Compound  Symmetry  Functional  Bare conduction-electron plasma energy E<sub>p</sub> [eV]  Smallest principal value of unscreened ħω_p [eV]  Lowest-energy plasmon [eV]  Plasmonic FOM (−Re ε/Im ε) at 633 nm  α<sub>s</sub> (opaque sample) [%]  Daylight transmission at 10 nm thickness [%]
tetragonal AuPtMg<sub>2</sub>  P4/mmm, tetragonal  r2SCAN meta-GGA  7.32  5.34  14.23  1.3  22  26